First-principles data

Q: What does DFT-PBE give for AuCsS (space group Cmcm, no. 63)?
A: The formation energy is -0.81 eV per atom.

Q: What does DFT-PBE give for cubic perovskite KNiF3 (space group Pm-3m)?
A: The formation energy is -2.20 eV per atom.

Q: What does DFT-r2SCAN give for AlHfNO2 (space group C2/m, no. 12)?
A: The formation energy is -2.87 eV per atom.

Task: estimate the r²SCAN+D3 result for magnesium hydroxide (space group P31m, no. 157).
Answer: formation energy -1.83 eV per atom
Experimentally, Mg(OH)2 (brucite, P-3m1) has a formation enthalpy of -924.66 kJ/mol, or -1.9167 eV/atom (298.15 K).

Q: What does DFT-r2SCAN give for NiSr9 (space group R3m, no. 160) (nonmagnetic calculation)?
A: The formation energy is 0.02 eV per atom.

Task: estimate the DFT-r2SCAN result for KRbSi2 (space group C2/c, no. 15) (nonmagnetic calculation).
Answer: formation energy -0.13 eV per atom

Q: What does DFT-r2SCAN give for Al4Cu3O12Y (space group Ia-3, no. 206)?
A: The formation energy is -2.04 eV per atom.

Q: What does r²SCAN+rVV10 give for ClNbTe (space group P31m, no. 157)?
A: The formation energy is -0.93 eV per atom.

Task: estimate the r²SCAN+rVV10 result for AgCl6Cs2V (space group P-3m1, no. 164).
Answer: formation energy -1.82 eV per atom

Task: estimate the DFT-r2SCAN result for Ag2CsIn2Sn2 (space group R-3m, no. 166).
Answer: formation energy -0.09 eV per atom

Task: estimate the DFT-r2SCAN result for B6LaV2 (space group Immm, no. 71).
Answer: formation energy -0.70 eV per atom

Task: estimate the DFT-PBE result for Ba2Lu2O4Te (space group P21/c, no. 14).
Answer: formation energy -2.89 eV per atom